DFT results

Within vdW-DF-cx, In_Hg (site 1 of 3) in Cd₃Hg₃S₅Se [P1] (1 in 9) (remark: doubtful: it includes the strain energy of another functional's geometry) is found to have a substitutional energy of -0.21 eV.

Within WC, a (110) film of CaHg (about 10 Å thick, with Zn for the outermost Hg) is found to have an average DOS within approximately ±0.2 eV of the Fermi level of 0.797 states/eV per atom.

FeMn₃(101̄1) surface [P6₃/mmc] (11.5 Å film) was studied in r²SCAN, where its electron work function equals 4.60 eV.

Within MGGAC, the (11-20) surface of TaWCN [P-6m2] (7.3 Å film) is found to have an average DOS within approximately ±0.2 eV of the Fermi level of 0.505 states/eV per atom.

Nb₃Se₄(0001) surface [P6₃/m] (6.9 Å film) was studied in PBEsol, where its average DOS within approximately ±0.2 eV of the Fermi level equals 0.649 states/eV per atom.

Within PBEsol, Cu₂V(1 0 0) surface [I4/mmm] (8.8 Å film) is found to have an electron work function of 4.43 eV.

Within HSEsol, C₇Ta₆Ti [R3̄m] is found to have an average DOS within approximately ±0.4 eV of the Fermi level of 0.252 states/eV per atom.

Within N12, the (010) surface of La2GaAl5 [Amm2] (16.5 Å film) is found to have an electron work function of 3.23 eV.

BaCa₈Sr₄(1 1 0) surface [C2/m] (15.5 Å film) was studied in PBEsol, where its electron work function equals 2.66 eV.

Within MACE-MPA-0 (machine-learned potential), neutral Cᵢ in Hf₁₀In₃Sb₃ [P6̄2m] (32-atom cell, from the pure elements) is found to have an E_f of -2.09 eV.

BaNi₂Si [R3̄m] was studied in N12 (remark: doubtful: it includes the strain energy of another functional's geometry), where its formation energy equals -0.45 eV per atom.

Within HSE06, ordered Hf₀.₂₅Zr₀.₇₅MoSi [Pm] is found to have a theoretical E_gap of 0.00 eV.

Within r²SCAN, CrNbP [P31m] is found to have an average DOS within approximately ±0.4 eV of the Fermi level of 0.701 states/eV per atom and a maximum atom-resolved spin moment of 0.000 μ_B.

Ir₂MgZn₆(112̄0) surface [R3̄m] (14.6 Å film) was studied in PET-OMat-S (machine-learned potential), where its surface energy equals 0.94 J/m2.

spinel nickel germanate was studied in MS-PBEl, where its maximum atom-resolved spin moment equals 1.661 μ_B. Experimentally, it has an ordered moment of 2.2 μB (spinel, for Ni, neutron diffraction).

Within SG4, neutral V_Ti (site 2 of 3) in OTi₅ [C2/c] (36-atom cell, Ti-rich) (remark: doubtful: it includes the strain energy of another functional's geometry) is found to have an E_f of 2.82 eV.